Simulation summary

Task: estimate the r²SCAN+rVV10 result for Y3HgTe2 [Immm].
Answer: theoretical energy gap 0.0 eV

Q: What does r²SCAN give for the (110) surface of V2ReOs [Fm-3m]?
A: The surface energy per unit area is 3.2 J m⁻².